Calculated properties

compound; space group; expt.; method; remark; result
TiCuSb; F-43m, no. 216; -; r2SCAN+rVV10; -; "maximum local moment m_max 1.19 μB; spontaneous magnetization 0.00 T; abs((N_↑ − N_↓)/(N_↑ + N_↓)) at E_F 0.00 %; magnetic energy difference ΔE = E_other − E_FM (lowest-energy other order) -72.3 meV per magnetic atom"
NiAs2S4; Pbam, no. 55; -; r2SCAN+rVV10; -; "maximum local moment m_max 1.33 μB; spontaneous magnetization 0.00 T; magnetic energy difference ΔE = E_other − E_FM (lowest-energy other order) -59 meV per magnetic atom"
NpPd2Sb; P21/c, no. 14; -; r2SCAN+rVV10; -; "maximum local moment m_max 3.71 μB; spontaneous magnetization 0.56 T; abs((N_↑ − N_↓)/(N_↑ + N_↓)) at E_F 58 %; magnetic energy difference ΔE = E_other − E_FM (lowest-energy other order) 8 meV per magnetic atom"
Ca3Fe3As5P; P-1, no. 2; -; r2SCAN; -; "maximum local moment m_max 2.76 μB; spontaneous magnetization 0.00 T; abs((N_↑ − N_↓)/(N_↑ + N_↓)) at E_F 0.00 %; magnetic energy difference ΔE = E_other − E_FM (lowest-energy other order) -255 meV per magnetic atom"
NaBaOsReO6; F-43m; -; HSE06; -; "maximum local moment m_max 1.19 μB; spontaneous magnetization 0.00 T"
GdSc3O6; Pc; -; r2SCAN; the magnetic order is undecided; "maximum local moment m_max 6.84 μB; spontaneous magnetization 0.00 T; magnetic energy difference ΔE = E_other − E_FM (lowest-energy other order) -1 meV per magnetic atom"
NaBaTaVO6; P4/nmm, no. 129; -; r2SCAN; -; "maximum local moment m_max 0.75 μB; spontaneous magnetization 0.00 T; magnetic energy difference ΔE = E_other − E_FM (lowest-energy other order) -4 meV per magnetic atom"
LiCrO3; R3c, no. 161; -; r2SCAN; -; "maximum local moment m_max 0.93 μB; spontaneous magnetization 0.26 T; abs((N_↑ − N_↓)/(N_↑ + N_↓)) at E_F 100 %; magnetic energy difference ΔE = E_other − E_FM (lowest-energy other order) 19 meV per magnetic atom"
Ni2HfZrS6; P-3m1, no. 164; -; r2SCAN+rVV10; the magnetic order is undecided; "maximum local moment m_max 1.13 μB; spontaneous magnetization 0.08 T; abs((N_↑ − N_↓)/(N_↑ + N_↓)) at E_F 51 %; magnetic energy difference ΔE = E_other − E_FM (lowest-energy other order) 0.0 meV per magnetic atom"
Fe4W2O9; C2, no. 5; -; r2SCAN+U; the magnetic order is undecided; "maximum local moment m_max 3.40 μB; spontaneous magnetization 0.00 T; magnetic energy difference ΔE = E_other − E_FM (lowest-energy other order) -2.6 meV per magnetic atom"
rock-salt NiO; -; ordered moment 2 μB (rock salt, for Ni); r2SCAN+U; -; maximum local moment m_max 1.69 μB
MnCoAsF; P4/nmm; -; r2SCAN+rVV10; the magnetic order is undecided; "maximum local moment m_max 4.37 μB; spontaneous magnetization 0.00 T; abs((N_↑ − N_↓)/(N_↑ + N_↓)) at E_F 0.00 %; magnetic energy difference ΔE = E_other − E_FM (lowest-energy other order) -39 meV per magnetic atom"
Mn2Ir; I4/mmm; -; r2SCAN; -; "maximum local moment m_max 3.71 μB; spontaneous magnetization 0.00 T; abs((N_↑ − N_↓)/(N_↑ + N_↓)) at E_F 0.00 %; magnetic energy difference ΔE = E_other − E_FM (lowest-energy other order) -419.5 meV per magnetic atom"
CmPS3; Pnma, no. 62; -; r2SCAN+rVV10; -; "maximum local moment m_max 6.69 μB; spontaneous magnetization 0.00 T; magnetic energy difference ΔE = E_other − E_FM (lowest-energy other order) -1.1 meV per magnetic atom"
NaCoC; Cmce, no. 64; -; r2SCAN; -; "maximum local moment m_max 0.56 μB; spontaneous magnetization 0.00 T; abs((N_↑ − N_↓)/(N_↑ + N_↓)) at E_F 0.00 %; magnetic energy difference ΔE = E_other − E_FM (lowest-energy other order) -21 meV per magnetic atom"
PtVO2; C2/m, no. 12; -; r2SCAN+U; the magnetic order is undecided; "maximum local moment m_max 1.02 μB; spontaneous magnetization 0.31 T; abs((N_↑ − N_↓)/(N_↑ + N_↓)) at E_F 59 %; magnetic energy difference ΔE = E_other − E_FM (lowest-energy other order) 1 meV per magnetic atom"